Computed values

the study of adsorption in HSE06 (starting from r2SCAN+rVV10's structures) gives the (112) surface of ZnBeTe2 (P-4m2) a CO adsorption energy (HSE06) of -0.68 eV.